Crystal & Space group & Case & Method & Remark & Result \\
\hline
monoclinic HfO2 & - & N at an interstitial site complexed with Si substituting for Hf, charge +3, C1 symmetry, local vibrational mode: the highest of 4 & HSE06 at r2SCAN's lattice & its lab check passed, but had no case like this & ν_harm 1176 cm^-1 \\
4H-SiC & P63mc & P on Si's site next to a vacancy of Si, 4H polytype, charge -1, spin 1, on the hexagonal site of Si and the quasi-cubic site of Si, about Cs symmetry, nucleus: P with 4 C at 1.69 to 1.86 Å, part of the defect, 3.73 Å from the atom with the most spin & r2SCAN on HSE06 geometries & the isotropic part lacks core polarization & ³¹P Fermi contact hyperfine constant -1.79 MHz; anisotropic part of the ³¹P hyperfine tensor, (A∥ − a_iso)/2 0.53 MHz \\
CH* adlayer on β-Mo2N(001) (Mo/N termination) & - & supercell area of 1.08 nm² & rev-vdW-DF2 & not checked against measurements; the surface itself rearranges; lies above a mixture of thinner and denser layers in rev-vdW-DF2 & average formation energy per adsorbate at a coverage of 9.3 nm⁻², relative to gas-phase CH4 and H2 1.32 eV \\
a regular Al-O bond near the interface of amorphous Al2O3 on amorphous InGaZn4O7 & - & 2.9 Å into the amorphous Al2O3 from interface 1, total charge 0, reaction: Al-O + H2 → Al-H + H-O & HISS & one path at one site in one model; not checked against measurements & apparent activation energy relative to the separated neutral site and gas-phase H2 1.34 eV; final-state energy relative to the isolated neutral site and gas-phase H2 1.16 eV \\
dissociative electron attachment to gas-phase VO(OH) yielding O⁻ and V(OH) & - & - & CCSD(T)//ωB97X-D3(BJ) & not checked against measurements; some of this molecule's thresholds have a large triples correction & minimum energy thermochemically required for the reaction at 0 K 5.30 eV \\
bare Ru(0001) surface & - & W atom (in C5O5W; bonded to 5 C, and to 3 Ru of the surface) of reacted W(CO)6 (split into C5O5W (on Ru) and CO (on Ru)), coverage 0.99 × 10¹⁴ cm⁻² & PBEsol ΔSCF on r2SCAN+rVV10 geometries & its lab check passed, but had no case like this; its calibration, in a metal, may not carry over; other products may be lower; less sure for a transition metal in a compound & W 4f7/2 XPS peak position on a Fermi-referenced binding-energy scale calibrated with one measured line 31.06 eV \\
disordered RuO2 adlayer on Ru(0001) with surface OH coverage of 3.8 per nm² (model of native RuOx on Ru) & - & reaction [C6H6N]* + Ru(tmm)(CO)3 → [C6H6N]Ru(tmm)(CO)2* + CO (Ru(tmm)(CO)3 = tricarbonyl(trimethylenemethane)ruthenium) at a full inhibitor layer of aniline (bound by aniline + OH* → C6H6N* + H2O; 3.8 per nm²), less one molecule per cell,, A = 1.57 nm², P = 10 Pa & transition-state theory on optB88-vdW//r2SCAN+rVV10 & not checked against measurements; a spectator ligand has slipped on or left its metal; from a constrained structure, not a true saddle; its electronic state is in doubt; one patch of a glass that a learned potential made; the true top may be higher; with estimated vibrations & common logarithm of the net per-site reaction rate in s⁻¹ at 150 °C, competition from other reactions ignored -20.7; common logarithm of the net per-site reaction rate in s⁻¹ at 250 °C, competition from other reactions ignored -16.9; common logarithm of the net per-site reaction rate in s⁻¹ at 350 °C, competition from other reactions ignored -14.4 \\
hexagonal HfI3 & P6_3/mcm, no. 193 & - & rev-vdW-DF2 & not checked against measurements; has imaginary modes & formation energy (from solid Hf and I₂ gas) -1.2 eV atom⁻¹ \\